Simulation summary

We ran vdW-DF2 on ordered Sn0.75Ge0.25O (space group Cm) (remark: doubtful: it includes the strain energy of another functional's geometry) and found that its formation energy is -1.21 eV per atom.
We ran GGA-PBE on HfTiN2 (space group P4/mmm) and found that its formation energy is -1.70 eV per atom.
We ran r²SCAN on HfZr2TiO8 (space group P2) (P2 ordering, 75% unlike pairs) and found that its formation energy is -3.68 eV per atom.
We ran GGA-PBEsol on W2MoO9 (space group Cmmm) (remark: doubtful: it includes the strain energy of another functional's geometry) and found that its formation energy is -2.06 eV per atom.
We ran SevenNet-l3i5 (machine-learned potential) on InBiSb2 (space group P-4m2) (remark: doubtful: it relaxed to a cell whose proportions differ from the given one's by over 8%) and found that its formation energy is 0.12 eV per atom.
We ran GGA-PBE on antifluorite K2PtCl6 and found that its formation energy is -1.27 eV per atom. In the lab, K2PtCl6 (Fm-3m) shows a formation enthalpy of -299.6 kcal/mol.
We ran GGA-PBEsol on SnGe5Te6 (space group Pm) and found that its formation energy is -0.12 eV per atom.
We ran GGA-PBE on ordered TiSi0.5Ge0.5 (space group Pmmm) and found that its formation energy is -0.48 eV per atom.
When TiMoN2 (space group Pmm2) is calculated with rSCAN, the formation energy is -1.28 eV per atom.
When Pb3ZrTi2O9 (space group Cmmm) is calculated with GGA-PBEsol, the formation energy is -2.44 eV per atom.
When ordered Al2S1.5Se1.5 (space group P2/m) is calculated with DFT-LDA, the formation energy is -1.00 eV per atom.
We ran PBE+U on Ba2FeCrF9 (space group P21) and found that its formation energy is -3.51 eV per atom.
We ran r²SCAN on β1-NiZn (remark: doubtful: it includes the strain energy of another functional's geometry) and found that its formation energy is -0.24 eV per atom.
We ran GGA-PBE on LaScPb (space group I4/mmm) and found that its formation energy is -0.52 eV per atom.
We ran GGA-PBE on Ni3BGe (space group I4/mcm) and found that its formation energy is -0.13 eV per atom.
When Cs2AuBiI6 (space group P4/mmm) is calculated with DFT-LDA (remark: doubtful: it includes the strain energy of another functional's geometry), the formation energy is -1.02 eV per atom.
We ran GGA-PBEsol on Sb3AsSe3 (space group R3m) and found that its formation energy is -0.03 eV per atom.
We ran SCAN on ordered Nb0.5Ta0.5C (space group P4/mmm) (remark: doubtful: it includes the strain energy of another functional's geometry) and found that its formation energy is -0.64 eV per atom.
When TaMnCoAl (space group F-43m) is calculated with SevenNet-0 (machine-learned potential), the formation energy is -0.43 eV per atom.
When TiWO2 (space group P-6) is calculated with DFT-LDA (remark: doubtful: it includes the strain energy of another functional's geometry), the formation energy is -1.73 eV per atom.
When RhCo (space group P3m1) is calculated with GGA-PBE (remark: doubtful: it includes the strain energy of another functional's geometry), the formation energy is 0.09 eV per atom.
We ran PET-OMAD-S+D3(BJ) (machine-learned potential) on Al3B3N4As2 (space group P3m1) and found that its formation energy is -0.13 eV per atom.
When NiZn3Ge2O8 (space group Pmc21) is calculated with PBE+U, the formation energy is -1.82 eV per atom.
We ran PET-MAD-S 1.6 (machine-learned potential) on CaCd4La (space group F-43m) and found that its formation energy is -0.38 eV per atom.
When TaMoN2 (space group Imm2) is calculated with PET-OMat-S (machine-learned potential), the formation energy is -0.84 eV per atom.
When LaAlO3 (space group I4/mcm) is calculated with BLYP (remark: doubtful: it includes the strain energy of another functional's geometry), the formation energy is -3.46 eV per atom. As measured, LaAlO3 (perovskite, R-3c) has a formation enthalpy of -1801.6 kJ/mol, or -3.7345 eV/atom (298 K).
We ran MACE-MPA-0+D3(BJ) (machine-learned potential) on TlAlSb2 (space group P-4m2) and found that its formation energy is 0.06 eV per atom.
When SnPb4Ge5 (space group Imm2) is calculated with PET-OMat-S (machine-learned potential), the formation energy is 0.21 eV per atom.
When ordered Ga0.5Al0.5Bi (space group P3m1) is calculated with PET-OMat-S (machine-learned potential), the formation energy is 0.08 eV per atom.
When Hf3ZrO8 (space group I-42m) is calculated with GGA-PBE (remark: doubtful: it includes the strain energy of another functional's geometry), the formation energy is -3.52 eV per atom.
When CsCl-type LiAu is calculated with MACE-MPA-0 (machine-learned potential), the formation energy is -0.54 eV per atom.
We ran PBE+U on GdPr2Ni9 (space group R-3m) and found that its formation energy is -0.30 eV per atom.